First-principles data

crystal  case  method  computed least direct gap [eV]
zircon-type yttrium orthoarsenate  structure relaxed at the r²SCAN level  an optimally tuned hybrid with spin-orbit coupling  7.41